Calculated properties

Q³ α-cristobalite SiO₂(101) surface (4.9 SiOH nm⁻²), band of the Si-O stretch of OH bonded to Si (mixed with the motion of the slab's own bonds; one mode per cell) at the reacting site after the step O-HfCl3* + H2Se → O-HfCl2(SeH)* + HCl (earlier: HfCl4 binds at O-H and loses Cl as HCl), simulation cell of 1.6 nm²; rev-vdW-DF2 (remark: not checked against measurements; the product may have lower forms); IR intensity per cell with the field normal to the surface: 45 km/mol